Calculated properties

According to r²SCAN, an In atom (bonded to 6 O; 2.97 Å from the defect) at interstitial H (charge -1; as a hydroxyl; nearest metals Zn at 2.4 Å, In at 2.6 Å, In at 2.9 Å, In at 3.0 Å and In at 3.0 Å) in amorphous In-Zn mixed oxide with a molar In-to-Zn ratio of 5:1 (remark: such values missed their lab check, which had only other elements; a learned potential made the glass; the structure isn't a minimum in HSE06; it may ionize in a larger cell; metals trap two of the electrons, and in HSE06 such forms are almost never as stable as charge +1; includes a lasting rearrangement of the glass) has a ¹¹⁵In NMR quadrupolar coupling parameter C_Q of 201 MHz and an asymmetry parameter of the nuclear quadrupole interaction of 0.76.
At the HSE06 on r²SCAN geometries level, an In atom (bonded to 6 O; 3.85 Å from the defect) at an O vacancy (charge +2; the missing O was bonded to 4 In; nearest metals In at 2.3 Å, In at 2.4 Å, In at 2.6 Å, In at 2.7 Å and Ga at 3.3 Å) in amorphous In-Ga-Zn oxide (In:Ga:Zn = 3:2:1) (remark: such values missed their lab check, which had only other elements; a learned potential made the glass; the structure isn't a minimum in HSE06) shows a ¹¹⁵In NMR quadrupolar coupling parameter C_Q of -326 MHz.
At the HSE06 on r²SCAN geometries level, an In atom (bonded to 6 O; 3.70 Å from the defect) at an O vacancy (charge +2; the missing O was bonded to 3 In; nearest metals In at 2.3 Å, In at 2.3 Å, In at 2.4 Å, Zn at 3.1 Å and In at 3.6 Å) in amorphous In-Zn oxide (In:Zn = 2:1) (remark: such values missed their lab check, which had only other elements; a learned potential made the glass) shows a ¹¹⁵In NMR quadrupolar coupling parameter C_Q of 119 MHz.
According to r²SCAN, an In atom (bonded to 6 O; 2.98 Å from the defect) at interstitial H (charge -1; as H on metal; nearest metals Ga at 1.6 Å, In at 2.3 Å, In at 3.0 Å, Ga at 3.4 Å and In at 3.5 Å) in amorphous In-Ga mixed oxide with a molar In-to-Ga ratio of 3:1 (remark: such values missed their lab check, which had only other elements; a learned potential made the glass; usually not the lowest form at this charge; includes a lasting rearrangement of the glass) has a ¹¹⁵In NMR quadrupolar coupling parameter C_Q of -194 MHz and an asymmetry parameter of the nuclear quadrupole interaction of 0.38.
According to HSE06 on r²SCAN geometries, an In atom (bonded to 5 O; to 6 O without the defect; 2.55 Å from the defect) at an O vacancy holding two H (charge +2; as one H on metal and a hydroxyl; the missing O was bonded to 2 In and 1 Ga; nearest metals Ga at 1.8 Å, In at 2.1 Å, In at 2.5 Å, Ga at 2.9 Å and Zn at 3.1 Å) in amorphous oxide with a metal composition of In:Ga:Zn = 2:3:1 (remark: such values missed their lab check, which had only other elements; a learned potential made the glass) has a ¹¹⁵In NMR quadrupolar coupling parameter C_Q of 264 MHz.
According to LAK on r²SCAN geometries, an In atom (bonded to 5 O; to 6 O without the defect; 2.63 Å from the defect) at an O vacancy (charge 0; the missing O was bonded to 3 In and 1 Ga; nearest metals Ga at 1.6 Å, In at 2.1 Å, In at 2.3 Å, In at 2.6 Å and In at 3.2 Å) in amorphous In-Ga mixed oxide with a molar In-to-Ga ratio of 1:1 (remark: such values missed their lab check, which had only other elements; a learned potential made the glass) has a ¹¹⁵In NMR quadrupolar coupling parameter C_Q of 224 MHz.
At the HSE06 on r²SCAN geometries level, an In atom (bonded to 5 O; to 4 O without the defect; 2.64 Å from the defect) at interstitial H (charge +1; as a hydroxyl; nearest metals In at 2.6 Å, In at 2.7 Å, In at 3.1 Å, In at 3.3 Å and In at 3.4 Å) in In2O3 with an amorphous structure (remark: such values missed their lab check, which had only other elements; a learned potential made the glass; includes a lasting rearrangement of the glass) shows a ¹¹⁵In NMR quadrupolar coupling parameter C_Q of -275 MHz.
According to HSE06 on r²SCAN geometries, an In atom (with a share of the trapped electrons; neighbours O at 2.15, 2.16, 2.26 and 2.28 Å; nearest metal In at 3.10 Å; 4.09 Å from the defect) at interstitial H (charge -1; as a hydroxyl; nearest metals In at 2.7 Å, In at 2.8 Å, Zn at 2.9 Å, In at 3.2 Å and In at 3.3 Å) in amorphous oxide with a metal composition of In:Ga:Zn = 10:1:1 (remark: such values missed their lab check, which had only other elements; a learned potential made the glass; it may ionize in a larger cell; metals trap two of the electrons, and in HSE06 such forms are almost never as stable as charge +1) has a ¹¹⁵In NMR quadrupolar coupling parameter C_Q of -205 MHz and an asymmetry parameter of the nuclear quadrupole interaction of 0.50.